{"compound": "MgZn2O3 (magnesium zinc oxide)", "space_group": "C2, No. 5", "method": "MACE-MPA-0 (machine-learned potential)", "E_form [eV per atom]": -2.0}
{"compound": "alpha-quartz SiO2", "space_group": "P3121", "system": "+2.4% biaxial strain in the (0001) plane, other dimensions held", "expt.": "unstrained SiO2 (quartz, P3121): band gap 9.0 eV (approximate)", "method": "HSE06@PBE", "calculated bandgap energy [eV]": 7.5}
{"compound": "GaBP2", "space_group": "P-4m2, No. 115", "system": "(001) in-plane biaxial strain of -3%", "method": "DFT (LDA)", "calculated bandgap energy [eV]": 0.0}
{"compound": "ordered Hf0.25Zr0.75N", "space_group": "P-6m2, No. 187", "system": "(0001) in-plane biaxial strain of -2.25%", "method": "DFT-PBEsol", "energy difference ΔE with respect to the unstrained lattice [meV atom⁻¹]": 23.34, "mean in-plane stress σ∥ (positive = tensile) [GPa]": -14.09}
{"compound": "intermetallic HfTlAlBi2", "space_group": "P-4m2, No. 115", "system": "(100) in-plane biaxial strain of -0.8%", "method": "PET-OMAD-S (machine-learned potential)", "volume per atom [Å³ per atom]": 31}
{"compound": "Al3Ga2N4As", "space_group": "Imm2, No. 44", "method": "rVV10", "mean density of states in a window of roughly ±0.2 eV centred on EF [states/eV per atom]": 0.109}
{"compound": "GeTi2VO8", "space_group": "Cmm2", "method": "revPBE", "calculated bandgap energy [eV]": 0.0}
{"compound": "Cu8O3S", "space_group": "P-42m, No. 111", "method": "DFT-PBEsol", "volume per atom [Å³ per atom]": 14}